r2SCAN+rVV10//rev-vdW-DF2 gives the reaction Ru(PhEt)(chd)* → Ru(chd)* + PhEt* on Ru(0001) precovered with 5.0 O per nm² (1.59 nm² cell, PhEt: ethylbenzene, chd: 1,3-cyclohexadiene) (remark: the same calculation in rev-vdW-DF2 missed its lab check on clean surfaces' barriers; any barrier to entering the layer is left out; DFT didn't follow the whole path; the saddle is mainly another motion than the bond's breaking) a TS energy vs. gas-phase reactant of -1.13 eV. RPBE//rev-vdW-DF2 predicts that the surface reaction cyclo[C(CH3)CH2CH2CH2CH2CH](ads) → cyclo[C(CH3)CH2CH2CH2CHCH](ads) + H(ads) on Mo(110) has a TS energy vs. gas-phase reactant of 0.40 eV. optB88-vdW//rev-vdW-DF2 gives HCl* dissociation into Cl* and H* on CO-covered Rh(111) (CO coverage 7.9 nm⁻²) (1.01 nm² cell) (remark: the same calculation in rev-vdW-DF2 missed its lab check on clean surfaces' barriers; any barrier to entering the layer is left out) a TS energy vs. gas-phase reactant of -0.13 eV.